When Ta substituting for Ge in stannite Cu2HgGeS4 in I-42m (1 in 4) is calculated with GGA-PBEsol (remark: doubtful), the total magnetic moment per cell is 0.333 Bohr magnetons and the maximum site-projected spin moment is 0.137 Bohr magnetons. When neutral H<sub>i</sub> in RbScS<sub>2</sub>O<sub>8</sub> in P-3, No. 147 (36-atom host supercell) is calculated with PBEsol+SOC, the total magnetic moment per cell is 1 Bohr magnetons and the magnitude of the largest atomic orbital magnetic moment is 0.000 Bohr magnetons. We ran r²SCAN on neutral v<sub>Sc</sub> (site 2 of 2) in Sc<sub>2</sub>TiVO<sub>6</sub> (scandium titanium vanadium oxide) in R3, No. 146 (40-atom host supercell) (remark: not the ground state) and found that its total magnetic moment per cell is 9 Bohr magnetons and its maximum site-projected spin moment is 1.715 Bohr magnetons. We ran r²SCAN on Hg<sub>Al</sub> in TiAl<sub>2</sub>Br<sub>8</sub> (titanium aluminum bromide) in C2/c, No. 15 (sublattice concentration 1/8) and found that its total magnetic moment per cell is 7 Bohr magnetons and its maximum site-projected spin moment is 1.673 Bohr magnetons. When Ir<sub>Se</sub> (site 2 of 2) in gallium monoselenide in P-6m2, No. 187 (Ir doping level: 25%) is calculated with r2SCAN+D3(BJ) (remark: doubtful: the moment doesn't fit the electron count, so bands are partly filled on this k-mesh), the total magnetic moment per cell is 0.528 Bohr magnetons and the maximum site-projected spin moment is 0.536 Bohr magnetons. We ran r2SCAN+D3(BJ) on neutral V<sub>Al</sub> (site 1 of 2) in Ga<sub>2</sub>AlP<sub>3</sub> (gallium aluminum phosphide) in Cm, No. 8 (36-atom host supercell) (remark: doubtful: the moment doesn't fit the electron count, so bands are partly filled on this k-mesh) and found that its total magnetic moment per cell is 1.556 Bohr magnetons and its maximum site-projected spin moment is 0.347 Bohr magnetons. We ran BLYP on In substituting for Sn in SrLa2SnO6 in P21/c (1 in 4) and found that its total magnetic moment per cell is 1 Bohr magnetons and its maximum site-projected spin moment is 0.132 Bohr magnetons. When Te<sub>Br</sub> in a sheet of Sc<sub>2</sub>O<sub>2</sub>ClBr (sublattice concentration 1/4) is calculated with MS-PBEl, the total magnetic moment per cell is 1 Bohr magnetons and the maximum site-projected spin moment is 0.452 Bohr magnetons. We ran PBEsol+SOC on neutral V<sub>Sn</sub> (4-fold site) in Sn<sub>2</sub>Ge<sub>3</sub>SiN<sub>8</sub> in R3m, No. 160 (28-atom host supercell) (remark: doubtful: the moment doesn't fit the electron count, so bands are partly filled on this k-mesh) and found that its total magnetic moment per cell is 1.375 Bohr magnetons, its maximum site-projected spin moment is 0.495 Bohr magnetons and its magnitude of the largest atomic orbital magnetic moment is 0.000 Bohr magnetons. When neutral Al<sub>Ni</sub> in D019 trinickel aluminide (24-atom host supercell) is calculated with r²SCAN (remark: doubtful), the total magnetic moment per cell is 0.825 Bohr magnetons. When H<sub>O</sub> (site 1 of 3) in GeGa<sub>2</sub>O<sub>4</sub> in Ama2, No. 40 (sublattice concentration 1/24) is calculated with GGA-PBEsol, the total magnetic moment per cell is 1 Bohr magnetons and the maximum site-projected spin moment is 0.070 Bohr magnetons. We ran r2SCAN+rVV10 on Sc<sub>W</sub> in WMoS<sub>2</sub>Se<sub>2</sub> in Pmn2<sub>1</sub>, No. 31 (sublattice concentration 1/4) (remark: doubtful: the moment doesn't fit the electron count, so bands are partly filled on this k-mesh) and found that its total magnetic moment per cell is 2.062 Bohr magnetons and its maximum site-projected spin moment is 0.336 Bohr magnetons. We ran BEEF-vdW on Ta<sub>Mg</sub> in ilmenite magnesium titanium trioxide (sublattice concentration 1/14) and found that its total magnetic moment per cell is 3 Bohr magnetons and its maximum site-projected spin moment is 0.459 Bohr magnetons. We ran rVV10 on Li<sub>5</sub>PbNb<sub>2</sub>O<sub>8</sub> (lithium lead niobium oxide) in P2, No. 3 (small pair separation) (remark: doubtful: the moment doesn't fit the electron count, so bands are partly filled on this k-mesh) and found that its total magnetic moment per cell is 0.665 Bohr magnetons and its maximum site-projected spin moment is 0.162 Bohr magnetons. We ran MS1 on neutral V<sub>O</sub> (site 2 of 6) in SrTaNO<sub>2</sub> in Pm, No. 6 (30-atom host supercell) and found that its total magnetic moment per cell is 0.001 Bohr magnetons and its maximum site-projected spin moment is 0.000 Bohr magnetons. We ran r²SCAN on H<sub>O</sub> (2-fold site) in palmierite-type strontium orthovanadate (sublattice concentration 1/16) and found that its total magnetic moment per cell is 1 Bohr magnetons and its maximum site-projected spin moment is 0.681 Bohr magnetons. When neutral V<sub>Al</sub> (site 3 of 3) in ordered Ga<sub>0.25</sub>Al<sub>0.75</sub>As in R3m, No. 160 (-2% biaxial strain in the (0001) plane (cubic {111}), 32-atom supercell) is calculated with LDA (remark: doubtful), the total magnetic moment per cell is 0.000 Bohr magnetons and the maximum site-projected spin moment is 0.000 Bohr magnetons. We ran r²SCAN on S substituting for Cl (site 1 of 2) in Na2PbMnCl6 in R3 (1 in 24) and found that its total magnetic moment per cell is 19 Bohr magnetons and its maximum site-projected spin moment is 4.561 Bohr magnetons. We ran TASK on Se<sub>As</sub> in K<sub>2</sub>SiAs<sub>2</sub> in Ibam, No. 72 (sublattice concentration 1/12) and found that its total magnetic moment per cell is 1.005 Bohr magnetons and its maximum site-projected spin moment is 0.249 Bohr magnetons. We ran PBE0 on neutral Ga<sub>P</sub> (site 1 of 6) in In<sub>5</sub>GaP<sub>6</sub> (indium gallium phosphide) in P3m1, No. 156 (36-atom host supercell) (remark: doubtful: the moment doesn't fit the electron count, so bands are partly filled on this k-mesh) and found that its total magnetic moment per cell is 0.999 Bohr magnetons and its maximum site-projected spin moment is 0.157 Bohr magnetons. We ran MS2 on N<sub>O</sub> (site 1 of 6) in ordered Zr<sub>0.75</sub>Hf<sub>0.25</sub>O<sub>2</sub> in Pmm2, No. 25 (N doping level: 6.25%) and found that its total magnetic moment per cell is 1 Bohr magnetons and its maximum site-projected spin moment is 0.535 Bohr magnetons. When a neutral H interstitial in LuSBr in Pmmn (24-atom cell) is calculated with GGA-PBEsol, the total magnetic moment per cell is 1 Bohr magnetons and the maximum site-projected spin moment is 0.284 Bohr magnetons. When Fe<sub>Cr</sub> in Cr-Al compound CrAl in Fd-3m, No. 227 (sublattice concentration 1/16) is calculated with PBEsol+SOC (remark: doubtful: the moment doesn't fit the electron count, so bands are partly filled on this k-mesh), the total magnetic moment per cell is 0.719 Bohr magnetons, the maximum site-projected spin moment is 1.977 Bohr magnetons and the magnitude of the largest atomic orbital magnetic moment is 0.108 Bohr magnetons. When Fe substituting for V in A15 V3Au in Pm-3n (1 in 24) is calculated with LDA (remark: doubtful), the total magnetic moment per cell is 1.106 Bohr magnetons. When Pb substituting for In in InFeB2O6 in R-3 (1 in 4) is calculated with vdW-DF (remark: not the ground state), the total magnetic moment per cell is 19 Bohr magnetons and the maximum site-projected spin moment is 4.074 Bohr magnetons. We ran r²SCAN on a neutral Al vacancy (site 2 of 2) in GaAl3N4 in P-4m2 (32-atom cell) and found that its total magnetic moment per cell is 1 Bohr magnetons and its maximum site-projected spin moment is 0.391 Bohr magnetons. We ran HSEsol on Ge<sub>Al</sub> (next to 4 P) in Al<sub>6</sub>P<sub>5</sub>As in C222, No. 21 (Ge doping level: 4.17%) (remark: doubtful) and found that its total magnetic moment per cell is 0.250 Bohr magnetons and its maximum site-projected spin moment is 0.028 Bohr magnetons. We ran r²SCAN on Ga substituting for Mn in Tl2MnSnCl6 in R-3 (1 in 4) (remark: not the ground state; doubtful: the moment doesn't fit the electron count, so bands are partly filled on this k-mesh) and found that its total magnetic moment per cell is 15 Bohr magnetons and its maximum site-projected spin moment is 4.539 Bohr magnetons. We ran r²SCAN on neutral V<sub>Tl</sub> in Cs<sub>2</sub>TlCl<sub>5</sub> (cesium thallium chloride) in I4mm, No. 107 (32-atom host supercell) and found that its total magnetic moment per cell is 1 Bohr magnetons and its maximum site-projected spin moment is 0.325 Bohr magnetons. We ran r²SCAN on Ga<sub>Hg</sub> in Cd<sub>5</sub>HgSeTe<sub>5</sub> in P3m1, No. 156 (sublattice concentration 1/4) (remark: doubtful: the moment doesn't fit the electron count, so bands are partly filled on this k-mesh) and found that its total magnetic moment per cell is 0.556 Bohr magnetons and its maximum site-projected spin moment is 0.105 Bohr magnetons. When neutral V<sub>Bi</sub> (site 2 of 2) in TiBi<sub>2</sub>FeO<sub>6</sub> (titanium bismuth iron oxide) in R3, No. 146 (30-atom host supercell) is calculated with r²SCAN, the total magnetic moment per cell is 15 Bohr magnetons and the maximum site-projected spin moment is 4.045 Bohr magnetons. We ran GGA-PBEsol on neutral V<sub>Nb</sub> in Ca<sub>2</sub>CrNbO<sub>6</sub> (calcium chromium niobium oxide) in P2<sub>1</sub>/c, No. 14 (40-atom host supercell) (remark: not the ground state) and found that its total magnetic moment per cell is 7 Bohr magnetons and its maximum site-projected spin moment is 1.608 Bohr magnetons.